Relaxed structures from a DFT study of these cases:
- C on O's site with added F near the interface of amorphous SiO2 on amorphous InGaZnO4
- C on O's site near the interface of amorphous SiO2 on amorphous InGaZnO4

They can include metastable forms and reference structures, such as a clean host or a free molecule. Learned potentials proposed many of the starting structures, and made any amorphous part.

A periodic cell (CFGa20In20O149Si35Zn20, charge +3), relaxed in r2SCAN:
246
Lattice="11 0 0 0 11 0 0 0 26.3236" pbc="T T T"
O 6.896 4.504 0.006
O 4.742 10.231 0.127
Si 9.35 10.051 0.173
O 7.656 9.9 0.265
O 6.751 1.84 0.375
Zn 8.882 2.111 0.503
O 1.577 7.426 0.485
O 9.8 0.51 0.565
O 4.668 3.673 0.579
Zn 0.43 5.775 0.626
Ga 6.301 0.111 0.734
O 2.169 2.435 0.748
O 2.082 10.329 0.804
In 5.378 5.741 0.876
O 9.507 6.011 0.996
O 6.492 7.497 1.194
O 10.032 8.989 1.228
In 8.508 7.59 1.738
Ga 1.004 8.688 1.827
Zn 3.043 3.8 1.958
O 9.149 3.169 2.127
In 1.919 0.919 2.183
O 1.121 4.661 2.195
O 6.085 10.771 2.517
Zn 4.683 9.327 2.635
O 4.341 5.337 2.68
Ga 10.782 3.512 2.84
O 2.858 8.402 2.8
O 0.203 7.377 3.022
O 0.8 10.161 3.148
O 6.088 2.756 3.195
Zn 7.923 2.301 3.258
O 3.533 10.905 3.329
O 0.557 1.95 3.413
O 3.225 2.532 3.503
O 8.209 8.485 3.608
Zn 3.79 6.946 3.726
Ga 5.576 4.419 3.763
Zn 7.448 10.223 3.831
O 7.028 5.555 3.87
Zn 0.95 5.806 3.886
In 5.053 1.163 4.034
Ga 2.327 9.739 4.12
O 8.61 0.761 4.194
O 5.235 8.201 4.29
O 10.457 4.392 4.503
In 10.069 8.083 4.568
In 10.677 0.506 4.661
Zn 6.926 7.35 4.781
O 2.565 6.061 4.975
Ga 2.552 2.109 5.167
In 8.461 4.772 5.169
O 6.257 10.877 5.311
O 1.737 0.484 5.477
O 4.855 4.483 5.473
O 7.305 3.095 5.685
O 8.726 6.826 5.69
O 2.781 8.959 5.691
O 10.617 9.681 5.666
O 4.224 1.743 5.971
O 0.341 6.899 5.96
Zn 5.124 9.31 5.972
In 7.885 1.128 6.311
Zn 10.834 3.457 6.318
Ga 3.244 4.856 6.288
O 10.051 1.684 6.386
O 1.879 3.468 6.352
Ga 2.049 7.425 6.428
Ga 5.768 3.503 6.789
O 6.332 7.967 6.972
Ga 10.008 6.415 7.113
O 9.401 4.643 7.17
In 2.075 10.367 7.278
O 3.293 6.345 7.454
Zn 10.114 9.677 7.484
O 8.304 10.409 7.465
O 4.317 10.089 7.64
Ga 4.528 0.93 7.7
O 6.166 1.814 7.69
O 6.51 4.953 7.825
O 4.01 3.798 7.89
Zn 5.33 6.627 7.989
Ga 7.543 8.839 8.03
O 1.655 8.428 8.062
O 9.312 7.87 8.235
O 2.74 1.154 8.354
Zn 10.242 1.469 8.408
Ga 2.357 2.954 8.355
O 0.322 10.814 8.436
O 8.49 2.341 8.679
Ga 8.007 4.188 8.704
O 0.342 5.982 8.71
O 0.531 3.039 8.773
In 2.343 6.952 9.378
Ga 6.791 1.658 9.502
O 4.518 7.617 9.597
O 4.997 0.753 9.734
O 6.955 9.342 9.696
Zn 4.763 4.085 9.768
Ga 10.829 4.395 9.751
Ga 10.004 6.973 9.767
In 4.839 9.642 9.823
O 9.137 5.166 9.863
O 6.596 3.488 10.097
Zn 0.735 9.755 10.083
O 3.044 3.092 10.222
O 3.592 5.625 10.642
In 2.989 1.087 10.748
O 0.526 7.805 10.653
O 2.63 9.969 10.698
O 10.258 10.748 10.881
O 7.504 0.952 11.042
O 8.775 7.631 11.045
O 6.761 6.689 11.05
In 8.307 10.056 11.148
O 0.595 5.064 11.334
O 9.811 2.761 11.484
Ga 4.849 6.866 11.456
Zn 2.406 4.311 11.562
C 7.729 7.123 11.731
In 7.752 2.834 11.962
Ga 10.651 1.164 12.052
O 4.816 8.675 12.112
O 1.424 1.723 12.183
O 3.863 0.511 12.572
O 5.735 2.573 12.628
In 0.342 7.036 12.62
Zn 10.612 4.052 12.706
F 7.385 4.651 12.923
In 2.913 9.49 12.856
O 4.566 5.817 13.13
O 7.562 9.622 13.054
O 2.311 7.172 13.288
Si 4.931 1.378 13.429
O 9.856 0.18 13.461
O 2.319 4.481 13.503
Zn 8.248 7.761 13.573
O 10.154 8.47 13.555
O 10.154 5.674 13.681
Ga 5.77 9.313 13.715
O 1.215 10.098 13.759
Si 3.108 5.874 13.92
O 5.923 0.257 14.026
Zn 7.879 0.315 14.119
O 8.228 2.236 14.081
In 5.607 4.128 14.078
Si 10.675 9.914 14.133
In 1.981 2.378 14.215
O 10.861 2.802 14.15
O 4.137 2.393 14.442
O 6.431 7.796 14.572
O 4.057 9.337 14.637
Si 9.495 2.648 15.04
Si 9.697 5.58 15.259
O 8.511 6.692 15.431
O 3.39 5.846 15.507
O 9.138 4.119 15.619
O 6.282 5.236 15.565
Si 6.857 6.708 15.703
O 10.221 10.004 15.698
O 9.753 1.582 16.215
O 1.788 2.03 16.16
O 10.981 5.902 16.159
Si 3.991 9.72 16.238
O 5.35 10.529 16.489
O 7.85 10.901 16.462
O 2.697 10.592 16.6
Si 9.478 0.055 16.684
O 4.332 3.796 16.896
Si 3.523 5.192 17.019
O 4.101 8.408 17.146
O 6.55 7.303 17.156
Si 6.482 0.263 17.332
Si 2.36 1.051 17.279
O 6.208 1.863 17.295
O 2.014 4.953 17.55
Si 0.533 5.604 17.656
Si 4.894 2.642 17.896
O 3.715 1.553 18.035
Si 5.164 7.506 17.976
O 4.358 6.103 18.064
O 9.886 10.8 18.203
O 0.625 7.058 18.346
O 1.26 0.882 18.439
O 10.525 4.625 18.459
O 6.52 10.681 18.838
Si 10.831 0.741 19.149
O 10.005 2.131 19.268
O 5.357 3.282 19.304
O 5.694 8.18 19.349
Si 10.306 3.643 19.737
O 2.644 8.164 19.684
Si 1.204 7.425 19.8
Si 5.881 9.689 19.961
O 3.13 4.01 20.4
O 4.362 10.066 20.396
O 0.067 0.066 20.584
O 0.655 3.545 20.601
Si 4.719 3.947 20.626
O 1.395 6.055 20.626
O 0.197 8.429 20.562
O 9.123 4.208 20.713
O 5.205 5.481 20.849
Si 3.342 8.934 20.94
Si 1.786 4.562 21.078
O 6.761 9.762 21.302
Si 0.578 9.772 21.399
O 2.169 9.726 21.719
O 4.057 7.773 21.848
O 5.053 3.071 21.942
Si 4.982 6.467 22.113
Si 8.86 4 22.297
O 7.601 3.036 22.542
O 6.461 6.961 22.506
O 1.927 4.593 22.682
O 6.093 0.861 22.829
O 10.851 9.788 22.819
Si 6.771 10.392 22.814
O 8.883 8.046 22.916
Si 6.147 2.457 22.954
O 10.22 3.465 22.986
O 8.543 5.412 23.113
O 8.344 10.615 23.177
O 4.345 5.553 23.323
Si 7.841 6.889 23.292
Si 9.44 9.474 23.48
Si 2.907 5.005 23.879
O 6.061 9.437 23.889
O 5.787 2.891 24.487
Si 10.603 3.408 24.562
O 2.303 6.303 24.659
O 0.751 2.302 24.831
O 2.975 3.665 24.821
O 7.563 6.926 24.908
O 2.855 9.034 25.049
O 9.717 9.412 25.064
O 3.005 0.867 25.16
O 10.916 4.873 25.231
O 9.138 3.116 25.256
Si 2.26 2.321 25.439
In 8.72 5.214 25.605
Si 2.742 7.507 25.64
In 6.114 8.427 25.621
Si 3.154 10.406 25.894
Si 5.969 3.164 26.066
O 4.295 7.182 26.097

A periodic cell (CFGa20In20O149Si35Zn20, charge +2, net moment 1 μB), relaxed in r2SCAN:
246
Lattice="11 0 0 0 11 0 0 0 26.3236" pbc="T T T"
O 6.867 4.558 0.022
Si 9.319 10.099 0.106
O 4.727 10.299 0.124
O 7.622 9.974 0.176
O 6.708 1.905 0.41
O 9.756 0.566 0.471
Zn 0.456 5.805 0.543
O 1.553 7.49 0.517
Zn 8.837 2.164 0.583
O 4.627 3.768 0.592
Ga 6.285 0.166 0.74
O 2.16 2.497 0.737
O 2.076 10.402 0.842
In 5.392 5.819 0.929
O 9.552 6.058 0.971
O 6.582 7.524 1.185
O 10.008 9.057 1.178
In 8.599 7.594 1.842
Ga 0.947 8.754 1.863
Zn 3.043 3.868 1.971
O 9.106 3.291 2.131
O 1.136 4.758 2.145
In 1.966 1.009 2.211
O 6.103 10.793 2.515
O 4.346 5.413 2.712
Zn 4.693 9.361 2.678
Ga 10.765 3.628 2.792
O 2.8 8.446 2.824
O 0.055 7.508 3.077
O 6.043 2.837 3.177
O 0.774 10.219 3.199
O 0.505 2.031 3.299
O 3.57 10.933 3.344
Zn 7.911 2.538 3.399
O 3.196 2.536 3.472
O 8.194 8.537 3.639
Ga 5.622 4.515 3.779
Zn 0.92 5.941 3.815
Zn 3.741 6.995 3.768
Zn 7.526 10.313 3.806
O 7.075 5.649 3.88
In 5.109 1.194 4.048
O 8.602 0.899 4.146
Ga 2.332 9.804 4.128
O 5.2 8.237 4.294
O 10.464 4.583 4.417
In 10.681 0.609 4.594
In 10.02 8.224 4.732
Zn 6.921 7.422 4.838
O 2.474 6.136 4.986
Ga 2.607 2.156 5.186
In 8.505 4.949 5.286
O 6.338 10.899 5.311
O 1.737 0.536 5.444
O 4.864 4.551 5.456
O 7.397 3.192 5.575
O 2.709 9.035 5.718
O 10.036 9.985 5.743
O 8.7 6.948 5.828
O 4.257 1.731 5.971
Zn 5.178 9.35 5.963
O 0.29 7.197 6.112
O 10.183 1.897 6.219
Zn 10.958 3.68 6.156
In 8.008 1.204 6.273
O 1.93 3.533 6.284
Ga 3.249 4.94 6.286
Ga 2.041 7.51 6.496
Ga 5.767 3.544 6.771
O 6.312 7.977 6.961
O 9.59 4.763 7.195
In 2.201 10.504 7.273
O 3.308 6.459 7.415
Ga 10.065 6.644 7.41
O 6.287 1.888 7.558
O 4.361 10.096 7.603
Ga 4.729 0.915 7.746
O 6.673 4.932 7.729
Zn 10.027 9.908 7.664
O 4.073 3.939 7.835
O 8.023 10.669 7.908
Zn 5.39 6.527 8.012
Ga 7.563 8.804 8.02
Zn 10.595 1.709 8.167
O 1.757 8.631 8.226
O 9.304 8.153 8.258
O 2.953 1.245 8.437
O 8.732 2.208 8.405
Ga 2.585 3.067 8.446
O 0.449 10.991 8.358
Ga 8.084 3.967 8.517
O 0.534 6.156 8.645
O 0.773 3.191 8.86
Ga 7.267 1.163 9.246
In 2.375 7.009 9.408
O 5.426 0.557 9.602
Ga 10.975 4.692 9.558
O 4.595 7.416 9.624
O 9.129 5.016 9.688
O 6.972 8.817 9.785
In 4.918 9.493 9.787
O 6.919 3.074 9.891
Zn 0.967 9.6 9.905
O 3.259 3.082 10.351
Zn 5.133 3.384 10.415
O 2.999 10.066 10.7
O 10.382 10.345 10.719
In 2.916 1.081 10.784
O 3.102 5.766 10.869
O 7.964 0.632 10.955
In 8.495 9.534 10.992
Ga 8.564 5.997 11.063
O 5.908 5.273 11.197
O 1.436 8.111 11.171
O 0.438 5.036 11.322
O 9.735 2.688 11.474
Ga 4.569 6.623 11.506
Ga 10.391 0.952 11.632
Zn 2.293 4.219 11.604
O 9.272 7.512 11.601
O 1.142 1.582 11.847
In 7.72 2.592 11.832
C 7.033 5.123 11.83
O 4.741 8.387 12.13
O 5.647 2.513 12.252
In 0.258 6.956 12.429
Zn 10.752 3.843 12.716
In 2.693 9.045 12.73
O 3.513 1.079 12.86
O 7.571 9.355 12.896
F 6.938 5.188 13.228
O 9.843 0.05 13.261
O 4.319 5.654 13.31
Si 5.013 1.469 13.356
O 5.869 0.087 13.464
O 2.084 4.279 13.53
Zn 7.845 0.187 13.609
O 10.046 5.568 13.596
O 2.044 7.024 13.629
Ga 5.726 9.136 13.574
Zn 8.561 7.944 13.767
O 10.449 8.444 13.767
O 1.312 10.35 13.787
In 1.699 1.593 13.936
O 8.119 2.096 13.964
Si 2.824 5.662 14.009
Si 10.759 9.985 14.121
O 10.781 2.601 14.177
O 6.565 7.753 14.548
O 3.999 9.272 14.502
O 4.937 2.273 14.739
In 5.2 4.225 14.715
Si 9.354 2.55 14.957
Si 9.689 5.466 15.188
O 8.982 4.05 15.455
O 8.625 6.697 15.49
O 3.305 5.54 15.582
O 10.262 10.168 15.657
O 2.139 1.972 15.843
O 6.405 5.305 15.807
Si 6.97 6.776 15.78
O 0.001 5.626 16.107
Si 3.977 9.69 16.093
O 9.521 1.612 16.25
O 5.3 10.599 16.261
O 7.793 10.74 16.52
O 2.662 10.495 16.551
Si 9.381 0.061 16.679
O 4.364 3.761 17.013
Si 2.39 1.02 17.099
O 4.161 8.417 17.057
Si 3.458 5.11 17.157
O 6.612 7.45 17.195
Si 6.407 0.181 17.266
O 6.216 1.793 17.382
O 1.974 4.877 17.73
Si 0.464 5.49 17.655
Si 5.17 7.518 17.95
O 3.677 1.466 18.002
Si 4.886 2.527 17.965
O 4.352 6.117 18.041
O 1.134 1.049 18.104
O 9.858 10.783 18.181
O 0.504 6.99 18.259
O 10.442 4.553 18.48
O 6.303 10.562 18.753
Si 10.858 0.75 19.029
O 9.979 2.078 19.315
O 5.265 3.139 19.406
O 5.584 8.115 19.394
O 2.522 8.106 19.618
Si 1.062 7.399 19.717
Si 10.25 3.592 19.778
Si 5.737 9.647 19.959
O 0.324 0.057 20.395
O 3.069 4.082 20.43
O 0.06 8.434 20.448
O 4.213 9.996 20.396
O 0.604 3.536 20.647
O 1.226 6.053 20.586
Si 4.644 3.89 20.689
O 9.045 4.146 20.723
O 5.242 5.386 20.875
Si 3.234 8.814 20.907
Si 1.703 4.604 21.097
Si 0.523 9.744 21.302
O 6.629 9.812 21.282
O 3.981 7.653 21.771
O 2.063 9.523 21.761
O 4.904 3.027 22.024
Si 4.969 6.416 22.097
Si 8.769 3.973 22.309
O 7.484 3.037 22.548
O 6.427 6.976 22.468
O 10.686 9.907 22.645
O 1.866 4.71 22.694
Si 6.643 10.382 22.821
O 5.976 0.854 22.902
O 8.844 8.053 22.875
Si 6.045 2.45 23.013
O 10.123 3.422 22.999
O 8.489 5.411 23.076
O 8.213 10.608 23.176
O 4.328 5.546 23.333
Si 7.805 6.892 23.263
Si 9.357 9.505 23.422
Si 2.877 5.045 23.897
O 5.95 9.381 23.861
O 5.728 2.921 24.534
Si 10.545 3.423 24.57
O 2.323 6.337 24.725
O 0.708 2.333 24.832
O 2.934 3.683 24.791
O 7.54 6.942 24.875
O 9.708 9.458 24.992
O 2.827 9.083 25.083
O 2.963 0.902 25.153
O 10.886 4.911 25.169
O 9.1 3.163 25.306
Si 2.219 2.354 25.438
In 8.692 5.26 25.63
In 6.139 8.469 25.647
Si 2.741 7.565 25.696
Si 3.135 10.459 25.919
Si 5.928 3.225 26.107
O 4.293 7.262 26.166

A periodic cell (CFGa20In20O149Si35Zn20, charge +1), relaxed in r2SCAN:
246
Lattice="11 0 0 0 11 0 0 0 26.3236" pbc="T T T"
O 6.874 4.544 0.047
Si 9.304 10.088 0.099
O 7.609 9.973 0.179
O 4.701 10.296 0.163
O 9.745 0.563 0.423
O 6.7 1.901 0.401
O 1.553 7.479 0.524
Zn 8.826 2.162 0.595
O 4.617 3.767 0.577
Zn 0.453 5.797 0.569
Ga 6.275 0.166 0.735
O 2.136 2.507 0.732
O 2.036 10.412 0.817
In 5.412 5.814 0.942
O 9.552 6.038 1.007
O 6.655 7.485 1.177
O 10.006 9.063 1.176
In 8.656 7.594 1.92
Ga 0.94 8.767 1.877
Zn 3.025 3.887 1.961
In 1.898 1.016 2.201
O 9.093 3.228 2.183
O 1.102 4.755 2.184
O 6.102 10.834 2.513
Zn 4.644 9.42 2.64
O 4.343 5.424 2.704
O 2.732 8.483 2.822
Ga 10.736 3.63 2.853
O 10.994 7.508 3.082
O 6.072 2.879 3.199
O 0.755 10.278 3.164
O 3.532 10.968 3.298
O 0.508 2.054 3.378
Zn 7.918 2.477 3.476
O 3.209 2.581 3.459
Zn 3.714 7.033 3.724
O 8.214 8.589 3.7
Ga 5.609 4.546 3.799
O 7.075 5.664 3.913
Zn 0.861 5.944 3.872
Zn 7.438 10.327 3.891
In 5.061 1.243 3.998
Ga 2.289 9.859 4.136
O 5.179 8.271 4.199
O 8.606 0.852 4.287
O 10.42 4.557 4.487
In 10.694 0.633 4.7
Zn 6.878 7.446 4.831
In 10.028 8.21 4.799
O 2.47 6.178 4.942
Ga 2.617 2.255 5.178
O 6.181 10.948 5.292
O 1.824 0.609 5.417
In 8.471 4.967 5.351
O 4.846 4.64 5.477
O 7.337 3.196 5.651
O 2.755 9.058 5.697
O 10.714 9.844 5.785
O 8.672 6.98 5.868
Zn 5.056 9.374 5.914
O 4.325 1.948 5.958
O 0.288 7.034 6.118
O 1.918 3.601 6.284
Zn 10.92 3.664 6.294
Ga 3.212 5.004 6.267
In 7.96 1.268 6.411
O 10.159 1.879 6.359
Ga 2.002 7.561 6.486
Ga 5.68 3.512 6.75
O 6.247 7.964 6.827
In 2.076 10.527 7.246
O 9.513 4.774 7.259
O 3.272 6.483 7.391
O 8.242 10.452 7.376
Ga 10.078 6.622 7.488
Zn 10.102 9.841 7.636
O 4.32 10.171 7.589
Ga 4.599 0.987 7.694
O 6.193 1.882 7.719
O 6.551 4.905 7.791
Ga 7.576 8.783 7.812
O 4.034 3.97 7.924
Zn 5.392 6.62 8.012
O 1.706 8.624 8.167
O 2.843 1.282 8.293
O 9.282 8.113 8.286
O 0.4 0.009 8.445
Zn 10.426 1.682 8.389
O 8.532 2.203 8.52
Ga 2.479 3.07 8.479
Ga 8.003 4.026 8.618
O 0.519 6.144 8.738
O 0.651 3.242 8.803
In 2.417 6.982 9.384
O 4.505 7.598 9.503
O 6.901 9.117 9.511
Ga 6.905 1.487 9.578
Ga 10.87 4.698 9.63
In 4.833 9.604 9.724
O 5.134 0.702 9.769
Zn 4.995 4.194 9.84
O 9.047 5.004 9.799
Zn 1.017 9.6 9.914
O 6.748 3.308 10.093
O 3.227 3.078 10.282
O 3.56 5.595 10.605
O 6.39 5.968 10.747
O 2.89 10.104 10.713
O 10.384 10.237 10.749
In 8.44 9.543 10.8
In 3.149 1.123 10.87
O 7.726 0.696 11.07
Ga 8.165 5.997 11.128
O 1.476 7.972 11.076
O 9.856 2.373 11.232
O 0.534 4.972 11.375
Ga 4.871 6.713 11.387
Zn 2.476 4.317 11.544
O 9.153 7.522 11.485
Ga 10.611 0.763 11.737
O 1.271 1.595 12
In 7.916 2.831 11.984
O 4.739 8.448 12.094
In 0.132 6.925 12.274
Zn 10.929 3.458 12.412
O 5.888 2.713 12.726
C 8.546 4.907 12.739
In 2.705 8.907 12.713
O 7.476 9.366 12.673
O 3.664 1.157 12.917
O 4.456 5.688 13.199
Zn 7.886 0.194 13.27
O 9.928 10.914 13.295
O 2.037 6.843 13.448
O 2.36 4.143 13.469
F 7.348 5.217 13.548
Zn 8.487 7.965 13.535
O 5.933 0.108 13.625
Si 5.12 1.506 13.575
O 9.654 5.406 13.574
Ga 5.747 9.172 13.56
O 10.382 8.254 13.753
O 1.341 10.071 13.76
Si 2.974 5.615 13.941
O 8.276 1.937 13.999
In 1.973 1.95 14.021
Si 10.8 9.794 14.135
O 10.867 2.705 14.15
In 5.495 4.146 14.382
O 6.739 7.796 14.491
O 4.069 9.201 14.521
O 4.778 2.302 14.934
Si 9.481 2.431 14.966
Si 9.537 5.312 15.297
O 3.306 5.574 15.525
O 8.952 3.854 15.586
O 8.557 6.518 15.717
O 10.269 9.934 15.667
O 6.136 5.405 15.77
Si 6.926 6.776 15.77
O 2.006 2.075 15.997
O 10.968 5.527 16.007
Si 4.012 9.711 16.084
O 9.786 1.444 16.196
O 5.365 10.562 16.296
O 2.707 10.59 16.418
O 7.867 10.738 16.606
Si 9.473 10.929 16.666
Si 2.424 1.037 17.134
O 4.372 3.764 17.092
Si 3.5 5.11 17.079
O 6.521 7.531 17.13
O 4.069 8.49 17.127
Si 6.464 0.175 17.296
O 6.272 1.787 17.396
O 1.994 4.881 17.638
Si 0.48 5.447 17.564
Si 5.111 7.551 17.935
O 3.747 1.426 17.998
Si 4.928 2.522 17.96
O 4.315 6.148 18.014
O 1.253 0.939 18.232
O 0.479 6.949 18.187
O 9.969 10.679 18.173
O 10.478 4.506 18.425
O 6.319 10.572 18.794
Si 10.899 0.683 19.042
O 10.022 2.029 19.256
O 5.308 3.077 19.435
O 5.574 8.108 19.388
Si 1.041 7.363 19.646
O 2.495 8.087 19.567
Si 10.281 3.545 19.724
Si 5.722 9.637 19.96
O 3.085 4.059 20.426
O 0.043 8.391 20.403
O 4.189 9.972 20.384
O 0.258 0.026 20.461
O 1.222 6.02 20.52
O 0.617 3.505 20.624
Si 4.66 3.852 20.681
O 9.066 4.079 20.675
O 5.264 5.347 20.868
Si 3.213 8.775 20.862
Si 1.709 4.587 21.065
Si 0.501 9.678 21.298
O 6.59 9.786 21.305
O 3.952 7.604 21.721
O 2.046 9.463 21.736
O 4.9 3.005 22.035
Si 4.957 6.389 22.068
Si 8.772 3.941 22.262
O 7.493 2.997 22.516
O 6.397 6.981 22.458
O 1.855 4.73 22.666
O 10.7 9.803 22.669
Si 6.641 10.364 22.834
O 5.981 0.837 22.937
O 8.818 8.02 22.858
Si 6.053 2.437 23.01
O 10.117 3.417 22.996
O 8.466 5.386 22.991
Si 7.785 6.851 23.227
O 8.223 10.581 23.153
O 4.321 5.529 23.314
Si 9.344 9.457 23.418
Si 2.869 5.041 23.878
O 5.963 9.376 23.897
O 5.75 2.939 24.526
Si 10.532 3.429 24.568
O 2.341 6.327 24.731
O 0.694 2.335 24.829
O 2.92 3.674 24.768
O 7.533 6.885 24.844
O 9.666 9.408 24.995
O 2.832 9.072 25.091
O 2.959 0.903 25.153
O 10.876 4.918 25.17
O 9.094 3.171 25.319
Si 2.207 2.353 25.432
In 8.691 5.265 25.657
Si 2.749 7.556 25.709
In 6.179 8.438 25.662
Si 3.12 10.457 25.923
Si 5.926 3.225 26.104
O 4.303 7.264 26.192

A periodic cell (CFGa20In20O149Si35Zn20, charge -1), relaxed in r2SCAN:
246
Lattice="11 0 0 0 11 0 0 0 26.3236" pbc="T T T"
Si 9.322 10.068 0.121
O 7.631 9.977 0.168
O 9.781 0.542 0.428
O 6.738 1.893 0.413
O 1.536 7.491 0.52
Zn 8.855 2.135 0.632
O 4.66 3.757 0.578
Zn 0.462 5.776 0.595
Ga 6.282 0.158 0.728
O 2.191 2.51 0.711
O 2.155 10.462 0.785
In 5.415 5.8 0.953
O 9.557 6.02 0.996
O 6.674 7.452 1.141
O 9.985 9.022 1.192
Ga 0.877 8.674 1.948
Zn 2.969 3.892 1.987
In 8.646 7.542 1.953
In 1.887 1 2.171
O 9 3.239 2.19
O 1.053 4.732 2.186
O 6.013 10.754 2.469
O 4.278 5.394 2.671
Zn 4.59 9.359 2.75
Ga 10.665 3.615 2.849
O 2.658 8.441 2.851
O 5.959 2.826 3.147
O 10.89 7.459 3.114
O 0.702 10.233 3.116
O 0.392 1.983 3.228
O 3.474 10.916 3.312
O 3.093 2.531 3.427
Zn 7.82 2.465 3.48
Zn 3.611 6.962 3.741
O 8.131 8.547 3.691
Ga 5.536 4.495 3.784
O 6.999 5.615 3.869
Zn 7.326 10.261 3.9
In 4.994 1.192 3.998
Zn 0.734 5.893 3.971
O 8.485 0.789 4.211
O 5.097 8.156 4.247
Ga 2.202 9.857 4.163
O 10.357 4.513 4.468
In 10.592 0.612 4.603
In 9.916 8.206 4.835
O 2.38 6.126 4.941
Zn 6.797 7.372 4.888
Ga 2.515 2.223 5.158
O 6.027 10.816 5.244
In 8.427 4.919 5.309
O 1.718 0.566 5.357
O 4.729 4.581 5.433
O 7.257 3.155 5.543
O 2.618 9.018 5.711
O 8.552 6.943 5.832
O 10.606 9.86 5.784
O 4.219 1.902 5.889
Zn 4.947 9.264 5.968
O 0.165 7.008 6.098
O 10.066 1.829 6.215
O 1.834 3.559 6.265
Ga 3.125 4.984 6.291
In 7.997 1.298 6.386
Zn 10.836 3.533 6.521
Ga 1.86 7.541 6.531
Ga 5.601 3.493 6.707
O 6.173 7.918 6.936
O 9.427 4.762 7.197
In 1.868 10.519 7.24
O 3.013 6.412 7.435
O 8.106 10.486 7.396
Ga 9.972 6.597 7.502
Ga 4.461 0.936 7.593
O 6.098 1.793 7.553
O 6.544 4.901 7.62
Zn 9.973 9.917 7.644
O 4.194 10.12 7.571
O 3.953 3.899 7.88
Ga 7.488 8.815 7.859
O 2.702 1.252 8.149
O 9.2 8.132 8.235
O 1.547 8.642 8.182
O 8.437 2.221 8.426
Ga 2.346 3.016 8.414
Zn 5.663 6.592 8.376
O 0.237 0.041 8.544
Ga 7.904 4.026 8.555
O 0.508 3.269 8.681
O 0.392 6.158 8.738
Zn 10.24 1.657 9.062
Ga 6.739 1.461 9.354
In 2.298 6.953 9.4
O 4.337 7.611 9.506
Ga 10.785 4.698 9.641
O 6.817 9.103 9.568
O 4.961 0.72 9.655
O 8.961 5.043 9.671
In 4.734 9.603 9.685
Zn 4.761 4.086 9.812
O 6.52 3.279 9.862
Zn 0.893 9.596 9.969
O 3.045 3.022 10.224
O 6.313 6.155 10.386
O 3.495 5.531 10.62
O 2.848 10.079 10.738
O 7.537 0.646 10.817
In 3.134 1.099 10.946
In 8.345 9.564 10.906
O 10.311 10.22 10.915
O 9.85 2.219 10.969
Ga 8.02 5.901 11.075
O 1.399 7.966 11.082
O 0.476 4.945 11.336
Ga 4.812 6.702 11.324
Zn 2.296 4.252 11.53
O 8.98 7.437 11.556
In 7.714 2.548 11.743
Ga 10.628 0.81 11.851
O 1.309 1.522 11.967
O 4.779 8.452 12.069
C 8.312 4.481 12.302
In 0.137 6.918 12.35
O 5.717 2.614 12.595
Zn 10.205 3.97 12.562
In 2.722 8.925 12.703
O 7.583 9.482 12.864
O 3.594 1.088 13.028
O 4.61 5.687 13.15
O 9.949 0.051 13.445
O 2.223 6.88 13.385
O 2.49 4.17 13.461
Zn 8.514 7.862 13.514
Ga 5.785 9.15 13.535
O 5.921 0.104 13.65
Si 5.065 1.479 13.602
F 7.657 4.848 13.612
O 10.375 8.383 13.706
Zn 7.913 0.193 13.778
O 10.393 5.648 13.805
O 1.38 10.097 13.766
In 1.871 2.082 13.948
O 10.8 2.689 13.944
Si 3.121 5.635 13.899
O 8.196 2.049 14.139
In 5.697 4.106 14.244
Si 10.843 9.859 14.158
O 6.704 7.669 14.377
O 4.129 9.189 14.538
O 4.919 2.33 14.957
Si 9.521 2.541 14.954
Si 9.829 5.493 15.29
O 3.398 5.628 15.506
O 9.251 4.01 15.598
O 8.657 6.603 15.582
O 6.277 5.322 15.73
Si 7.014 6.72 15.681
O 10.392 9.99 15.73
O 2.029 2.088 15.947
Si 4.082 9.733 16.078
O 9.883 1.538 16.182
O 0.09 5.756 16.249
O 5.437 10.591 16.297
O 2.779 10.608 16.421
O 7.95 10.833 16.495
Si 9.569 0.026 16.652
O 6.615 7.53 17.028
Si 2.47 1.069 17.087
O 4.431 3.797 17.093
Si 3.602 5.164 17.052
O 4.167 8.543 17.162
Si 6.553 0.219 17.257
O 6.338 1.818 17.411
O 2.131 4.978 17.721
Si 0.62 5.554 17.729
Si 4.98 2.554 17.939
Si 5.243 7.579 17.886
O 3.789 1.468 17.967
O 4.455 6.181 17.986
O 1.306 0.949 18.209
O 9.968 10.778 18.193
O 0.608 7.044 18.372
O 10.622 4.59 18.57
O 6.49 10.581 18.75
Si 10.967 0.726 19.05
O 10.12 2.084 19.304
O 5.737 8.125 19.343
O 5.366 3.095 19.429
O 2.642 8.158 19.677
Si 10.361 3.588 19.804
Si 1.207 7.417 19.804
Si 5.899 9.646 19.92
O 3.124 3.974 20.445
O 4.386 10.018 20.395
O 0.336 0.052 20.466
O 1.412 6.049 20.628
O 0.214 8.416 20.595
Si 4.708 3.849 20.68
O 9.111 4.103 20.721
O 0.66 3.537 20.751
O 5.235 5.375 20.876
Si 3.377 8.88 20.933
Si 1.806 4.577 21.129
O 6.784 9.787 21.257
Si 0.652 9.771 21.382
O 4.094 7.701 21.804
O 2.223 9.638 21.778
O 4.976 3.013 22.037
Si 5.043 6.423 22.093
Si 8.832 3.963 22.308
O 6.53 6.946 22.397
O 7.544 3.038 22.566
O 1.974 4.714 22.719
O 10.845 9.883 22.755
Si 6.776 10.359 22.793
O 6.084 0.823 22.875
O 8.937 8.052 22.85
Si 6.113 2.421 23.015
O 10.163 3.406 23.027
O 8.575 5.416 23.043
O 8.349 10.616 23.137
Si 7.887 6.894 23.232
O 4.42 5.585 23.364
Si 9.458 9.488 23.437
O 6.114 9.332 23.823
Si 2.968 5.07 23.925
O 5.772 2.866 24.534
Si 10.589 3.435 24.597
O 2.39 6.349 24.746
O 0.773 2.36 24.811
O 3.015 3.701 24.798
O 7.595 6.934 24.833
O 9.718 9.401 25.017
O 3.019 0.931 25.083
O 2.843 9.083 25.066
O 10.921 4.933 25.169
Si 2.282 2.372 25.423
O 9.165 3.16 25.36
In 8.714 5.264 25.643
Si 2.756 7.587 25.733
In 6.193 8.459 25.655
Si 3.182 10.486 25.864
Si 5.958 3.211 26.105
O 4.306 7.298 26.23
O 6.884 4.554 26.299
O 4.792 10.31 26.297
